With optPBE-vdW, we obtain for the (110) surface of CuNiMg2 (Fm-3m) (4.3 Å thick layer) a D(E) averaged from about 0.2 eV below to about 0.2 eV above E_F of 0.588 states/eV per atom.

Calculations on the (100) surface of Zn2AuMg (I-4m2) (6.1 Å thick layer) with HSEsol+SOC (remark: doubtful) yield a D(E) averaged from about 0.2 eV below to about 0.2 eV above E_F of 0.330 states/eV per atom.

With MS-B86bl, we obtain for a (11-20) film of Ag5Al (about 9 Å thick ({110} on the underlying cubic axes), with Au for the outermost Ag) (remark: doubtful) a D(E) averaged from about 0.2 eV below to about 0.2 eV above E_F of 0.370 states/eV per atom.

With PBEsol, we obtain for the (001) surface of Ni6Pt2Fe (C2/m) (21.6 Å thick layer) a D(E) averaged from about 0.2 eV below to about 0.2 eV above E_F of 1.225 states/eV per atom, a spin polarisation near the Fermi level of -56.92 % and a maximum spin magnetic moment on a single atom of 2.876 μ_B.